DFT results

a bilayer of MoSiGeN4 (N-Si-N-Mo-N-Ge-N from the bottom) with its upper layer shifted 5/6 of the cell's long diagonal from AbBcBbA AcCbCcA stacking, sites lettered from the bottom, anions in capitals, AbBcBbA BaAcAaB is at 1/3 by r2SCAN+rVV10 (remark: not checked against measurements) -> energy relative to AbBcBbA BaAcAaB stacking 67.82 meV per unit cell, interlayer spacing between the facing atomic planes 3.218 Å, electrostatic potential step (vacuum above minus below) -1045.1 mV
bilayer of MoSiGeN4 (N-Ge-N-Mo-N-Si-N from the bottom) on MoSi2N4 midway between AbBcBbA BaAcAaB and AbBcBbA CbBaBbC stacking, stacking listed bottom to top, anions in uppercase, layers strained to a common in-plane lattice constant by rev-vdW-DF2 (remark: not checked against measurements) -> energy relative to AbBcBbA BaAcAaB stacking 29.35 meV per unit cell, interlayer spacing between the facing atomic planes 3.036 Å, electrostatic potential step (vacuum above minus below) 578.5 mV
bilayer of WSiGeN4 (N-Si-N-W-N-Ge-N from the bottom) on WSi2N4 midway between AbBcBbA BaAcAaB and AbBcBbA CbBaBbC stacking, stacking listed bottom to top, anions in uppercase, layers strained to a common in-plane lattice constant by rev-vdW-DF2 (remark: not checked against measurements) -> energy relative to AbBcBbA BaAcAaB stacking 35.67 meV per unit cell, interlayer spacing between the facing atomic planes 3.094 Å, electrostatic potential step (vacuum above minus below) -544.9 mV
bilayer of WSiGeN4 (N-Si-N-W-N-Ge-N from the bottom) midway between AbBcBbA BaAcAaB and AbBcBbA CbBaBbC stacking, registry given bottom first, anions in caps by HSE06-D3(BJ) on r2SCAN+rVV10 geometries (remark: not checked against measurements; sensitive to the layer spacing, which this method didn't relax) -> energy relative to AbBcBbA BaAcAaB stacking 52.50 meV per unit cell